DFT results

the gas-phase dissociative electron attachment e⁻ + ReO3H → ReO3 + H⁻
functional: CCSD(T)//ωB97X-D3(BJ)
remark: not checked against measurements; some of this molecule's thresholds have a large triples correction
thermodynamic energy threshold E_thr at 0 K: 2.74 eV

gas-phase dissociative electron attachment e⁻ + ZnEt(NiPr2) → ZnEt + NiPr2⁻
functional: B2GP-PLYP-D3(BJ)//ωB97X-D3(BJ)
remark: not checked against measurements
thermodynamic energy threshold E_thr at 0 K: 2.36 eV